{"compound": "Co3NiSiGe", "space_group": "Pmn21", "system": "(100) surface, 3.7 Å film", "method": "r2SCAN", "calculated band gap [eV]": 0.0}
{"compound": "Pt₂Ta", "space_group": "I4/mmm, no. 139", "system": "(110) surface, film 4.8 angstroms in thickness", "method": "r2SCAN+SOC", "work function [eV]": 4.8}
{"compound": "Zn₃CdSe₂Te₂", "space_group": "P3m1, no. 156", "method": "r2SCAN+D3(BJ)-ATM", "calculated widest gap near the Fermi level [eV]": 0.441, "calculated gap between filled and empty levels [eV]": 0.441}
{"compound": "Mo₂VCsO₈", "system": "(101̄0)-oriented film, ~15 Å thick", "method": "PBEsol", "largest spin moment on one atom [μB]": 1.242}
{"compound": "Hf₈C₃N₃S₂", "space_group": "P3̄m1, no. 164", "system": "neutral vacancy on the Hf sublattice (next to 6 N), pure-element reservoirs, 48-atom supercell", "method": "r2SCAN+D3(BJ)-ATM", "defect formation energy [eV]": 1.9}
{"compound": "ZnAuZr₂", "space_group": "Fmmm, no. 69", "method": "PBEsol", "lattice constant a [Å]": 5.937, "lattice constant b [Å]": 5.981, "lattice constant c [Å]": 8.250, "density [g/cm³]": 10.09, "mean distance to the nearest neighbour [Å]": 2.948, "mean distance from Zn to its 12 nearest neighbours [Å]": 2.959}
{"compound": "Sc6Ru5Fe", "space_group": "Immm", "system": "neutral Sc-on-Ru antisite (site 2 of 3), 24-atom cell", "method": "PBEsol", "mean outward shift of the defect site's first shell of neighbours [Å]": 0.032, "largest shift of a host atom [Å]": 0.206}
{"compound": "Mg2Pd", "space_group": "I4/mcm", "system": "(100) surface, 6.3 Å film", "method": "HSE06", "density of states within about 0.2 eV of the Fermi level [states/eV per atom]": 0.358}
{"compound": "BeP₂", "space_group": "C2/c, no. 15", "system": "Co substitutional on P (site 1 of 5), 1 of 48 replaced", "method": "r2SCAN", "substitution energy [eV]": 2.8}
{"compound": "double perovskite TaAlSr₂O₆", "space_group": "Fm3̄m, no. 225", "system": "In substitutional on Sr, 1 of 8 replaced", "method": "PBEsol", "net spin moment of the cell [μB]": 1, "largest spin moment on one atom [μB]": 0.427}
{"compound": "Hg₂MgTe₃", "space_group": "Imm2, no. 44", "system": "Zn substitutional on Mg, 1 of 5 replaced", "method": "BEEF-vdW", "remark": "doubtful: it includes the strain energy of another functional's geometry", "substitution energy [eV]": 0.9}
{"compound": "Ni₂PdCo₃", "space_group": "P4/mmm, no. 123", "method": "r2SCAN", "net moment [μB/atom]": 1.3}